{"formula": "reaction Ru(Me-amd)(CO)2* → Ru(CO)2* + Me-amd* on Ru(10-11)", "case": "Me-amd: N,N'-dimethylacetamidinate", "xc": "rev-vdW-DF2", "remark": "this method missed its lab check", "activation energy from the adsorbed reactant [eV]": 0.54}
{"formula": "the reaction CH3CH* → CH3C* + H* on Al/Sc-terminated Al3Sc(111)", "xc": "RPBE//rev-vdW-DF2", "activation energy from the adsorbed reactant [eV]": 1.28}
{"formula": "the reaction SiF2I2* → SiF2I* + I* on Si-terminated tetragonal MoSi2(112)", "xc": "rev-vdW-DF2", "remark": "this method missed its lab check", "activation energy from the adsorbed reactant [eV]": 0.23, "Ea,app (from the gas-phase reactant) [eV]": -0.32}
{"formula": "CH3C(CH2)NCCH* dissociation to CH3C(CH)NCCH* + H* on the CoSi(100) surface exposing both Co and Si", "xc": "optB88-vdW//rev-vdW-DF2", "remark": "the same calculation in rev-vdW-DF2 missed its lab check", "activation energy from the adsorbed reactant [eV]": 0.78}
{"formula": "surface decomposition of NiCl2* to NiCl* + Cl* on the Si termination of NiSi2(111)", "xc": "optB88-vdW//rev-vdW-DF2", "remark": "the same calculation in rev-vdW-DF2 missed its lab check; it probably has a faster way to split", "activation energy from the adsorbed reactant [eV]": 0.08, "Ea,app (from the gas-phase reactant) [eV]": -3.09}
{"formula": "reaction Mo(CH2CHCH2)Cp(CO)2* → MoCp(CO)2* + CH2CHCH2* on Mo(111)", "xc": "RPBE//rev-vdW-DF2", "activation energy from the adsorbed reactant [eV]": 0.06, "Ea,app (from the gas-phase reactant) [eV]": -1.00}
{"formula": "reaction Mo((CH3)3CN)2N* → Mo((CH3)3CN)2* + N* on Mo/N-terminated β-Mo2N(001)", "xc": "r2SCAN+rVV10//rev-vdW-DF2", "remark": "the same calculation in rev-vdW-DF2 missed its lab check; the program warned about an electronic state", "activation energy from the adsorbed reactant [eV]": 0.81}
{"formula": "dissociation of adsorbed OH into H* and O* on Rh(111) at an O precoverage of 11.9 nm⁻²", "case": "1.01 nm² surface supercell", "xc": "r2SCAN+rVV10//rev-vdW-DF2", "remark": "the same calculation in rev-vdW-DF2 missed its lab check on clean surfaces' barriers; the slab's lower magnetic state isn't used", "activation energy from the adsorbed reactant [eV]": 1.47, "Ea of the reverse step, with the products adsorbed apart as the reference [eV]": 1.02, "transition-state energy relative to that on the clean surface, both referenced to the gas phase [eV]": 1.22}
{"formula": "reaction Al(CH3CH(CH3)O)(C2H5)2* → Al(CH3CH(CH3)O)(C2H5)* + C2H5* on Al-terminated γ-TiAl(110)", "xc": "RPBE//rev-vdW-DF2", "activation energy from the adsorbed reactant [eV]": 0.09, "Ea,app (from the gas-phase reactant) [eV]": -0.52}
{"formula": "the reaction CH3CH* → CH3C* + H* on Si-terminated IrSi(011) (axes b < a < c)", "xc": "rev-vdW-DF2", "remark": "this method missed its lab check", "activation energy from the adsorbed reactant [eV]": 1.13}
{"formula": "surface decomposition of SiClI* to SiCl* + I* on the Si termination of NbSi2(10-12)", "xc": "optB88-vdW//rev-vdW-DF2", "remark": "the same calculation in rev-vdW-DF2 missed its lab check; the saddle has no imaginary mode on a rigid slab; the surface itself rearranges; the top lies below the separated reactants or products", "activation energy from the adsorbed reactant [eV]": -0.04}
{"formula": "SiBr4(ads) → SiBr3(ads) + Br(ads) on Si-terminated C54-phase TiSi2(111)", "xc": "optB88-vdW//rev-vdW-DF2", "remark": "the same calculation in rev-vdW-DF2 missed its lab check", "activation energy from the adsorbed reactant [eV]": 0.40, "Ea,app (from the gas-phase reactant) [eV]": -0.20}
{"formula": "dissociation of adsorbed CH3CHC into adsorbed CH2CHC and H on Ir(211)", "xc": "r2SCAN+rVV10//rev-vdW-DF2", "remark": "the same calculation in rev-vdW-DF2 missed its lab check", "activation energy from the adsorbed reactant [eV]": 0.39}
{"formula": "the reaction C2H6* → 2 CH3* on Ni-terminated δ-Ni2Si(100) (axes b < a < c)", "xc": "RPBE//rev-vdW-DF2", "activation energy from the adsorbed reactant [eV]": 2.11, "Ea,app (from the gas-phase reactant) [eV]": 2.19}
{"formula": "the reaction SiHBr2* → SiHBr* + Br* on Si-terminated Mo3Si(110)", "xc": "rev-vdW-DF2", "remark": "this method missed its lab check", "activation energy from the adsorbed reactant [eV]": 0.16}
{"formula": "the reaction CH2CHCHC* → CHCHCHC* + H* on Si-terminated ZrSi2(021) (axes c < a < b)", "xc": "optB88-vdW//rev-vdW-DF2", "remark": "the same calculation in rev-vdW-DF2 missed its lab check", "activation energy from the adsorbed reactant [eV]": 1.00}
{"formula": "cyclo[C(CH3)(SiH)CHCHCHCH](ad) → CH3C5H4(ad) + SiH(ad) on PtSi(011) (Si-terminated, axes b < a < c)", "xc": "RPBE//rev-vdW-DF2", "activation energy from the adsorbed reactant [eV]": 0.47}
{"formula": "CH3NH2* dissociation to CH2NH2* + H* on the IrAl(110) surface exposing both Al and Ir", "xc": "optB88-vdW//rev-vdW-DF2", "remark": "the same calculation in rev-vdW-DF2 missed its lab check", "activation energy from the adsorbed reactant [eV]": 0.94, "Ea,app (from the gas-phase reactant) [eV]": -0.17}
{"formula": "the reaction Co(CH2CHCH2)(CO)2* → Co(CH2CHCH2)(CO)* + CO* on Co(0001)", "xc": "optB88-vdW//rev-vdW-DF2", "remark": "the same calculation in rev-vdW-DF2 missed its lab check; the saddle has no imaginary mode on a rigid slab", "activation energy from the adsorbed reactant [eV]": 0.27}
{"formula": "reaction cyclo[C(CH2CH3)(Si)CHCHCHCH]* → (EtCp)* + Si* on Ni/Si-terminated NiSi(111)", "xc": "RPBE//rev-vdW-DF2", "activation energy from the adsorbed reactant [eV]": 0.13}
{"formula": "the reaction (Cp)* → cyclo[CCHCHCHCH]* + H* on W(110)", "xc": "r2SCAN+rVV10//rev-vdW-DF2", "remark": "the same calculation in rev-vdW-DF2 missed its lab check", "activation energy from the adsorbed reactant [eV]": 0.95}
{"formula": "splitting of AlH(CH3)2I* into AlH(CH3)I* and CH3* on the Al3Ta(110) surface with aluminum as the outermost layer", "xc": "optB88-vdW//rev-vdW-DF2", "remark": "the same calculation in rev-vdW-DF2 missed its lab check", "activation energy from the adsorbed reactant [eV]": 0.84}
{"formula": "the reaction Ti(NH3)F* → Ti(NH2)F* + H* on N/Ti-terminated TiN(100)", "xc": "optB88-vdW//rev-vdW-DF2", "remark": "the same calculation in rev-vdW-DF2 missed its lab check", "activation energy from the adsorbed reactant [eV]": 0.48}
{"formula": "CCHCCHC(ads) → CCHC(ads) + CHC(ads) on Ni(111)", "xc": "optB88-vdW//rev-vdW-DF2", "remark": "the same calculation in rev-vdW-DF2 missed its lab check", "activation energy from the adsorbed reactant [eV]": 1.48}